Q: What does r2SCAN+rVV10 give for TiPtSi [P-62m, No. 189] (remark: doubtful: it includes the strain energy of another functional's geometry)?
A: The enthalpy of formation is -1.04 eV per atom.